The (010) surface of BaSrGe2 [Pmc21] (6.3 Å film) was studied in r2SCAN+D3(BJ)-ATM, where its surface energy equals 0.70 J/m².
Within HSE06, a (10-11)-oriented rhombohedral Sc4Ir2Si surface [R-3m] (d_slab = 15.4 Å) (remark: doubtful: it includes the strain energy of another functional's geometry) is found to have a surface energy of 1.73 J/m².
a (0 0 1)-oriented monoclinic Pt5Ni4 surface [C2/m] (d_slab = 22.7 Å) was studied in PBEsol, where its surface energy equals 2.29 J/m².
a (0 1 0)-oriented monoclinic SrSb2 surface [P21/m] (d_slab = 13.0 Å) was studied in WC (remark: doubtful: it includes the strain energy of another functional's geometry), where its surface energy equals 0.57 J/m².
a (10-11)-oriented rhombohedral Ba4Zn2In surface [R-3m] (d_slab = 9.8 Å) was studied in PET-OMAD-S (machine-learned potential), where its surface energy equals 0.17 J/m².
a (10-11)-oriented rhombohedral RhPt4 surface [R-3m] (d_slab = 7.1 Å) was studied in LDA (remark: doubtful: it includes the strain energy of another functional's geometry), where its surface energy equals 2.73 J/m².
Within HSE06, the (110) surface of SnPtGe [F-43m] (11.0 Å film) (remark: doubtful: it includes the strain energy of another functional's geometry) is found to have a surface energy of 0.72 J/m².
a (1 0 0)-oriented tetragonal FeSb2O6 surface [P42/mnm] (d_slab = 7.0 Å) was studied in N12 (remark: doubtful: it includes the strain energy of another functional's geometry), where its surface energy equals 1.07 J/m².
a (1 1 0)-oriented cubic TiMnFeAl surface [F-43m] (d_slab = 8.2 Å) was studied in r2SCAN (remark: doubtful: it includes the strain energy of another functional's geometry), where its surface energy equals 1.94 J/m².
a (1 0 0)-oriented monoclinic Cu2InGaSe2Te2 surface [C2] (d_slab = 11.8 Å) was studied in r2SCAN, where its surface energy equals 0.62 J/m².
Within r2SCAN+rVV10, the (11-20) surface of HfZrCS [R3m] (5.0 Å film) is found to have a surface energy of 2.63 J/m².
Within PET-OMat-S (machine-learned potential), a (10-10)-oriented Ta2AlC MAX phase surface [P63/mmc] (d_slab = 13.3 Å) is found to have a surface energy of 2.85 J/m².
Within PBEsol, a (0001)-oriented hexagonal Mg2Ga surface [P63/mmc] (d_slab = 21.6 Å) is found to have a surface energy of 0.65 J/m².
a (1 0 0)-oriented tetragonal KNa2VO4 surface [I-42m] (d_slab = 8.6 Å) was studied in HSE06, where its surface energy equals 0.53 J/m².
Within PBEsol, a (10-10)-oriented hexagonal Mg3Y2Cu surface [P63/mmc] (d_slab = 10.2 Å) is found to have a surface energy of 0.98 J/m².
Experiment gives Ti (phase not stated) a mean surface energy of 1.69 J/m² (at melting point). Within SevenNet-l3i5 (machine-learned potential), the (10-11) facet of hexagonal titanium (Ti) [P6/mmm] (d_slab = 20.5 Å) (remark: doubtful) is found to have a surface energy of 0.90 J/m².
The (010) surface of Cu4Al [P21/m] (8.3 Å film) was studied in EAM (force field), where its surface energy equals 1.22 J/m².
Within LDA, the (110) surface of Mg3VRh4 [P4/mmm] (6.5 Å film) (remark: doubtful: it includes the strain energy of another functional's geometry) is found to have a surface energy of 2.15 J/m².
a (0 1 0)-oriented monoclinic Ag5BiTe6 surface [C2/m] (d_slab = 6.2 Å) was studied in r2SCAN+SOC (remark: doubtful: it includes the strain energy of another functional's geometry), where its surface energy equals 0.46 J/m².
The (100) surface of HfTi2N [Cmmm] (11.4 Å film) was studied in mBEEF (remark: doubtful: it includes the strain energy of another functional's geometry), where its surface energy equals 1.95 J/m².
a (0001)-oriented hexagonal Fe3As surface [P63/mmc] (d_slab = 6.3 Å) was studied in PBEsol, where its surface energy equals 1.44 J/m².
The (001) surface of AuCu3Al2 [I41/amd] (11.5 Å film) was studied in PBEsol, where its surface energy equals 1.85 J/m².
Within r2SCAN, a (1 0 0)-oriented D022 WNi3 surface (d_slab = 7.1 Å) is found to have a surface energy of 2.92 J/m².
Within r2SCAN+rVV10, a (0001)-oriented trigonal Sc3Rh2 surface [P-3m1] (d_slab = 16.6 Å) (remark: doubtful: it includes the strain energy of another functional's geometry) is found to have a surface energy of 1.19 J/m².